Calculated properties

[DFT-r2SCAN] intermetallic MnIr6Ga5 in Immm: asymmetry parameter η of the Mn EFG tensor = 0.29
[DFT-r2SCAN] gadolinium magnesium platinum germanide Gd3Mg3PtGe2 in P-62m: asymmetry parameter η of the Gd EFG tensor = 0.14
[DFT-r2SCAN] GdLaO2Os2P2 in P4mm: asymmetry parameter η of the Os EFG tensor = 0.04, absolute value of the nuclear quadrupole coupling constant of osmium = 480 MHz, highest nuclear quadrupole resonance frequency of osmium = 240 MHz
[DFT-r2SCAN] lanthanum magnesium gold silicide LaMgAuSi2 in I-4m2: asymmetry parameter η of the Si EFG tensor = 0.44
[DFT-r2SCAN] silver iridium fluoride AgIrF5 in C2/c: asymmetry parameter η of the Ag EFG tensor = 0.46, electric field gradient V_zz at Ir = -20.1 ×10²¹ V/m², asymmetry parameter η of the Ir EFG tensor = 0.35, absolute value of the nuclear quadrupole coupling constant of iridium = 397 MHz, highest nuclear quadrupole resonance frequency of iridium = 202 MHz
[DFT-r2SCAN] intermetallic Li2AuCd2 in C2/m: asymmetry parameter η of the Li EFG tensor = 0.02, electric field gradient V_zz at Au = 9.35 ×10²¹ V/m², asymmetry parameter η of the Au EFG tensor = 0.00
[DFT-r2SCAN] intermetallic Ag2Au3Zn8 in C2/m: asymmetry parameter η of the Ag EFG tensor = 0.08
[DFT-r2SCAN] intermetallic Ta2Pd3Pt2 in C2/m: asymmetry parameter η of the Ta EFG tensor = 0.27, electric field gradient V_zz at Pt = 9.29 ×10²¹ V/m², asymmetry parameter η of the Pt EFG tensor = 0.79
[r2SCAN+rVV10] Au2BaGeSSe3 in P1: asymmetry parameter η of the Ge EFG tensor = 0.50
[DFT-r2SCAN] FeRh4IrPt2 in P2/m: asymmetry parameter η of the Fe EFG tensor = 0.32, electric field gradient V_zz at Ir = 7.50 ×10²¹ V/m², asymmetry parameter η of the Ir EFG tensor = 0.11, absolute value of the nuclear quadrupole coupling constant of iridium = 148 MHz, highest nuclear quadrupole resonance frequency of iridium = 74.2 MHz
[DFT-r2SCAN] Ba2Pt4In3Sn in P-4m2: asymmetry parameter η of the Ba EFG tensor = 0.13
[DFT-r2SCAN] GeIr2Si in P21/m: asymmetry parameter η of the Si EFG tensor = 0.30
[DFT-r2SCAN] intermetallic CoIr in R-3m, 193Ir nuclear gamma resonance (NGR) spectrum: asymmetry parameter η of the Ir EFG tensor = 0.00
[DFT-r2SCAN] intermetallic La3Pt2AuIn3 in P-62m: asymmetry parameter η of the La EFG tensor = 0.16, electric field gradient V_zz at Pt = 44.4 ×10²¹ V/m², asymmetry parameter η of the Pt EFG tensor = 0.00
[DFT-r2SCAN] intermetallic Mg2RhAu3 in Pm: asymmetry parameter η of the Rh EFG tensor = 0.28
[DFT-r2SCAN] intermetallic La3IrAl3Sn2 in P-62m: asymmetry parameter η of the La EFG tensor = 0.17, electric field gradient V_zz at Ir = 2.14 ×10²¹ V/m², asymmetry parameter η of the Ir EFG tensor = 0.00
[DFT-r2SCAN] intermetallic NiIr2Pt in Pmm2: asymmetry parameter η of the Ni EFG tensor = 0.11, electric field gradient V_zz at Pt = 2.83 ×10²¹ V/m², asymmetry parameter η of the Pt EFG tensor = 0.89
[DFT-r2SCAN] Ba6PtZn in P-31c: asymmetry parameter η of the Ba EFG tensor = 0.35, electric field gradient V_zz at Pt = 0.71 ×10²¹ V/m², asymmetry parameter η of the Pt EFG tensor = 0.00
[DFT-r2SCAN] intermetallic Y3Mg3IrCu2 in P-62m: asymmetry parameter η of the Y EFG tensor = 0.28
[DFT-r2SCAN] intermetallic K2BaPb4 in C2/c: asymmetry parameter η of the Ba EFG tensor = 0.18
[r2SCAN+rVV10] La3AlO in Cmcm: asymmetry parameter η of the Al EFG tensor = 0.47, electric field gradient V_zz at O = -0.45 ×10²¹ V/m², asymmetry parameter η of the O EFG tensor = 0.35
[DFT-r2SCAN] intermetallic Zr2TaIr3 in Immm: asymmetry parameter η of the Ta EFG tensor = 0.23
[DFT-r2SCAN] magnesium rhodium iridium oxide Mg2RhIrO8 in Cmmm: asymmetry parameter η of the Rh EFG tensor = 0.18
[DFT-r2SCAN] intermetallic CrCoIr2 in Cmcm: asymmetry parameter η of the Co EFG tensor = 0.27
[DFT-r2SCAN] intermetallic Ba4Zn2Al3 in C2/m: asymmetry parameter η of the Zn EFG tensor = 0.32
[DFT-r2SCAN] hafnium cobalt gold phosphide Hf4CoAuP2 in Pm: asymmetry parameter η of the Co EFG tensor = 0.09, electric field gradient V_zz at Au = 28.2 ×10²¹ V/m², asymmetry parameter η of the Au EFG tensor = 0.93
[DFT-r2SCAN] intermetallic Zr3Rh2IrZn3 in P-62m: asymmetry parameter η of the Zr EFG tensor = 0.13
[DFT-r2SCAN] intermetallic Co7Ni2Ir in C2/m: asymmetry parameter η of the Ni EFG tensor = 0.03, electric field gradient V_zz at Ir = -9.23 ×10²¹ V/m², asymmetry parameter η of the Ir EFG tensor = 0.41
[DFT-r2SCAN] lanthanum cobalt iridium phosphide La2CoIr4P3 in P-4m2: asymmetry parameter η of the La EFG tensor = 0.05
[r2SCAN+rVV10] gallium tin bismuth telluride GaSnBiTe in R3m: asymmetry parameter η of the Ga EFG tensor = 0.00, asymmetry parameter η of the Sn EFG tensor = 0.00, asymmetry parameter η of the Bi EFG tensor = 0.00, asymmetry parameter η of the Te EFG tensor = 0.00
[DFT-r2SCAN] CoRhIr2 in Cm: asymmetry parameter η of the Co EFG tensor = 0.02, asymmetry parameter η of the Rh EFG tensor = 0.79
[r2SCAN+rVV10] francium lanthanum mercury sulfide FrLaHgS3 in Cmcm: asymmetry parameter η of the Fr EFG tensor = 0.07